Computed values

At the DFT-r2SCAN level, a Ni-for-Cu substitution (Ni_Cu) in Ag₃Cu₂ (I4/mmm, tetragonal) (1/10 substitution) shows a density of states within about 0.4 eV of the Fermi energy of 0.294 states/eV per atom. According to MACE-MPA-0 (machine-learned potential), WMoCr (P4/nmm) has a G_VRH of 111.4 GPa, a VRH Young's modulus of 297.7 GPa, an elastic stiffness constant C11 of 498.9 GPa, an elastic stiffness constant C12 of 198.9 GPa, an elastic stiffness constant C13 of 203.6 GPa and an elastic stiffness constant C33 of 517.6 GPa. According to DFT-r2SCAN, Ti₂CoIn (1 1 0) (C2/m, monoclinic) (t_film = 9.0 Å) has a work function of 3.2 eV. According to DFT-PBEsol, Li₂SiTeSe₂ (Cmc2₁, orthorhombic) has a static ε_r of 8. According to PET-MAD-S 1.6 (machine-learned potential), PdAu₃Cu₂In₃ (P6̄2m, hexagonal) has an enthalpy of formation of -0.2 eV/atom. According to DFT-PBEsol, the (010) surface of Hf2Ni2AlSb (I-42d) (10.5 Å film) has a surface energy per unit area of 2.1 J/m2. According to TM, Mg₃Zn₅Se₄Te₄ (Pm, monoclinic) has a calculated width of the largest electronic gap close to E_F of 1.332 eV and a calculated gap between the highest occupied and lowest unoccupied levels of 1.332 eV. At the PET-OMAD-S (machine-learned potential) level, HfSi₃Ge₃C₇ (Cm, monoclinic) shows a G_VRH of 107.8 GPa, a VRH Young's modulus of 270.1 GPa, a highest zone-center phonon frequency of the computed cell of 841.4 cm⁻¹, a ΔH_mix relative to HfSi₆C₇ (Imm2) and HfGe₆C₇ (Imm2) of 7.953 meV per atom, a Hill-averaged Poisson ratio of 0.253 and a longitudinal acoustic velocity (polycrystalline average) of 7.559 km/s. According to DFT-PBEsol, a (100)-oriented slab of CaPt₂Ga₂ (approximately 8 Å thick, indexed in the ordered unit cell, with Eu on the outermost Ca sites) has a calculated E_g of 0.0 eV. According to DFT-PBEsol, a neutral Mg vacancy in Mg3Y3PtCuZn (P3) (27-atom cell) has a density of states within about 0.4 eV of the Fermi energy of 0.795 states/eV per atom. At the DFT-r2SCAN level, Zr₄CoNi₃Bi₄ (P4̄3m, cubic) shows a calculated density of 9.876 g/cm³, an average nearest-neighbour interatomic distance of 2.659 angstrom, a unit cell dimension a of 6.227 angstrom, a mean Ni–neighbor distance (8 nearest neighbors) of 2.702 angstrom and a mean Co–neighbor distance (8 nearest neighbors) of 2.680 angstrom. At the DFT-PBEsol level, neutral Al on the Ge site (Al_Ge) (site 2 of 5) in Zr₄AlGe₇ (C2, monoclinic) (48-atom supercell, referenced to the pure elements) (remark: doubtful: it relaxed to a cell whose proportions differ from the given one's by over 8%) shows an energy of formation of 0.1 eV. At the DFT-r2SCAN level, a Nb-for-Mo substitution (Nb_Mo) in Ti₃MoRuCo (P4mm, tetragonal) (1/4 substitution) shows a unit cell dimension a of 3.064 angstrom, a lattice parameter c of 9.253 angstrom, a ⟨d_NN⟩ (dopant site, 8-fold coordination) of 2.734 angstrom and an atomic volume change ΔΩ/Ω_0 of 0.817 %. At the r2SCAN+SOC level, an Ag-for-Rh substitution (Ag_Rh) (site 2 of 2) in HfRh₆Sb (P4/mmm, tetragonal) (1/24 substitution) shows a density of states within about 0.4 eV of the Fermi energy of 0.706 states/eV per atom. According to DFT-PBEsol, Ti₂Cr₂C₃N (112̄0) (R3̄m, rhombohedral) (t_film = 4.4 Å) has a calculated E_g of 0.0 eV. At the DFT-PBEsol level, Cu₁₁Al (101̄0) (P6̄2m, hexagonal) (t_film = 3.8 Å) shows a surface energy per unit area of 1.9 J/m2.